DFT results

We ran r2SCAN shifted to the HSE06 gap on CuTcO₄Br in P-1 and found that its static index of refraction (electronic only) is 2.36, its ion-clamped dielectric constant is 5.57, its refractive index at 589 nm is 3.68, its long-wavelength Δn is 0.624, its birefringence Δn at 589 nm is 2.840 and its direct optical absorption onset E_onset at 1 μm⁻¹ is 2.02 eV. When NaSrAlH₆ in F-43m is calculated with r2SCAN shifted to the HSE06 gap, the static index of refraction (electronic only) is 1.87, the ion-clamped dielectric constant is 3.49, the refractive index at 589 nm is 1.92, the Vd is 24, the direct optical absorption onset E_onset at 1 μm⁻¹ is 4.80 eV and the calculated onset energy in excess of the band gap Eg is 1.17 eV. When Sr₂CaV₂O₈ in R-3m is calculated with r2SCAN shifted to the HSE06 gap, the static index of refraction (electronic only) is 1.96, the ion-clamped dielectric constant is 3.83, the refractive index at 589 nm is 2.00, the long-wavelength Δn is 0.032, the birefringence Δn at 589 nm is 0.033 and the Vd is 32. We ran r2SCAN shifted to the HSE06 gap on CdNp4O12 in P-1 and found that its static index of refraction (electronic only) is 2.08, its ion-clamped dielectric constant is 4.31, its refractive index at 589 nm is 2.16, its long-wavelength Δn is 0.111, its birefringence Δn at 589 nm is 0.135 and its Vd is 13. We ran r2SCAN shifted to the HSE06 gap+SOC on K₃AcBi₂S₆ in C2/m and found that its static index of refraction (electronic only) is 2.57, its ion-clamped dielectric constant is 6.59, its refractive index at 589 nm is 2.90, its long-wavelength Δn is 0.204, its birefringence Δn at 589 nm is 0.324 and its direct optical absorption onset E_onset at 1 μm⁻¹ is 2.57 eV. We ran r2SCAN+rVV10 shifted to the HSE06 gap on Bi₂O₂(C₄O₄) in C2/m and found that its static index of refraction (electronic only) is 2.09, its ion-clamped dielectric constant is 4.37, its refractive index at 589 nm is 2.17, its long-wavelength Δn is 0.344, its birefringence Δn at 589 nm is 0.390 and its Vd is 19. We ran r2SCAN shifted to the HSE06 gap+SOC on SrZnBiH in P3m1 and found that its static index of refraction (electronic only) is 3.51, its ion-clamped dielectric constant is 12.3, its refractive index at 589 nm is 3.85, its long-wavelength Δn is 0.786, its birefringence Δn at 589 nm is 0.613 and its direct optical absorption onset E_onset at 1 μm⁻¹ is 0.57 eV. We ran r2SCAN+rVV10 shifted to the HSE06 gap on Ca4BiS2 in Cmcm and found that its static index of refraction (electronic only) is 2.92, its ion-clamped dielectric constant is 8.52, its refractive index at 589 nm is 2.57, its long-wavelength Δn is 0.225, its birefringence Δn at 589 nm is 0.325 and its direct optical absorption onset E_onset at 1 μm⁻¹ is 0.89 eV. When Zr₂Ir₂BiSb in Pm is calculated with r2SCAN shifted to the HSE06 gap, the static index of refraction (electronic only) is 3.86, the ion-clamped dielectric constant is 14.9, the refractive index at 589 nm is 4.68, the long-wavelength Δn is 0.002, the birefringence Δn at 589 nm is 0.023 and the direct optical absorption onset E_onset at 1 μm⁻¹ is 1.63 eV. When Cs₂CrTiS₄ in Fddd is calculated with r2SCAN+rVV10 shifted to the HSE06 gap, the static index of refraction (electronic only) is 2.10, the ion-clamped dielectric constant is 4.42, the refractive index at 589 nm is 2.16, the long-wavelength Δn is 0.346, the birefringence Δn at 589 nm is 0.428 and the direct optical absorption onset E_onset at 1 μm⁻¹ is 1.74 eV. We ran r2SCAN shifted to the HSE06 gap on YBiO₄ in P2/c and found that its static index of refraction (electronic only) is 2.25, its ion-clamped dielectric constant is 5.07, its refractive index at 589 nm is 2.44, its long-wavelength Δn is 0.115, its birefringence Δn at 589 nm is 0.136 and its direct optical absorption onset E_onset at 1 μm⁻¹ is 2.27 eV. We ran r2SCAN+U shifted to the HSE06 gap on Ba₃UHf₂O₉ in P-3m1 and found that its static index of refraction (electronic only) is 2.06, its ion-clamped dielectric constant is 4.22, its refractive index at 589 nm is 2.15, its long-wavelength Δn is 0.008, its birefringence Δn at 589 nm is 0.060 and its direct optical absorption onset E_onset at 1 μm⁻¹ is 2.21 eV. When Cs3Tl(SO4)2 in P-3m1 is calculated with r2SCAN shifted to the HSE06 gap, the static index of refraction (electronic only) is 1.66, the ion-clamped dielectric constant is 2.74, the refractive index at 589 nm is 1.67, the long-wavelength Δn is 0.007, the birefringence Δn at 589 nm is 0.007 and the Vd is 53. We ran r2SCAN shifted to the HSE06 gap on BaHfV₂O₈ in P-3m1 and found that its static index of refraction (electronic only) is 1.92, its ion-clamped dielectric constant is 3.68, its refractive index at 589 nm is 1.97, its long-wavelength Δn is 0.065, its birefringence Δn at 589 nm is 0.065 and its Vd is 26. When GeAs₄S₈ in F-43m is calculated with r2SCAN shifted to the HSE06 gap, the static index of refraction (electronic only) is 3.29, the ion-clamped dielectric constant is 10.8, the refractive index at 589 nm is 4.17, the direct optical absorption onset E_onset at 1 μm⁻¹ is 2.07 eV, the calculated onset energy in excess of the band gap Eg is 0.61 eV and the direct optical absorption onset E_onset at 10 μm⁻¹ is 2.28 eV. We ran r2SCAN+U shifted to the HSE06 gap on Ca₂Mo₃O₈ in P-1 and found that its static index of refraction (electronic only) is 2.17, its ion-clamped dielectric constant is 4.72, its refractive index at 589 nm is 2.34, its long-wavelength Δn is 0.270, its birefringence Δn at 589 nm is 0.554 and its direct optical absorption onset E_onset at 1 μm⁻¹ is 1.94 eV.